First-principles data

RPBE on rescaled r²SCAN geometries gives a substrate-free layer, 0.75 nm thick, parallel to the (101) plane of copper dialuminide (CuAl2) (I4/mcm) (12 atomic planes, both surfaces ending in Al 0.34 Å above the adjacent Cu plane as cut, ordered O overlayer adsorbed on the upper surface at a coverage of 4.3 atoms nm⁻²) (remark: not checked against measurements) an adsorption energy per O atom (against ½ O2, negative if bound, without zero-point energy) of -3.45 eV.